Calculated properties

CoNiCuAl2 [P3m1], +3% shear, axes [0001] and [1-100]
functional: DFT (PBEsol)
density of states N(E) averaged over approximately EF ± 0.2 eV: 0.570 states/eV per atom
E_strain: 1.825 meV per atom
shear stress τ: 1.522 GPa

HfNbPtS6 [P3m1]
functional: hybrid DFT (HSE06)
density of states N(E) averaged over approximately EF ± 0.2 eV: 0.215 states/eV per atom

In3P2 [R-3m], fixed In3As2 cell
functional: r2SCAN+D3(BJ)
density of states N(E) averaged over approximately EF ± 0.2 eV: 0.250 states/eV per atom

HfCoNiSi3 [R3m]
functional: DFT (LDA)
density of states N(E) averaged over approximately EF ± 0.2 eV: 0.351 states/eV per atom

Au4AgSn3 [Pmm2], +2% uniaxial strain along [001]
functional: WC
density of states N(E) averaged over approximately EF ± 0.2 eV: 0.388 states/eV per atom

Sr2AuZn [R3m]
functional: HSEsol
density of states N(E) averaged over approximately EF ± 0.2 eV: 0.610 states/eV per atom
average vF: 5.780 10⁵ m/s

BaMgIn2Ge [Imm2]
functional: DFT (r2SCAN)
density of states N(E) averaged over approximately EF ± 0.2 eV: 0.311 states/eV per atom
direction-averaged Drude plasma frequency: 2.407 eV
mean ρ0 × λ over crystal directions: 45.40 10⁻¹⁶ Ω m²

PdCuIn2 [P4/mmm]
functional: hybrid DFT (HSE06)
density of states N(E) averaged over approximately EF ± 0.2 eV: 0.239 states/eV per atom
average vF: 10.73 10⁵ m/s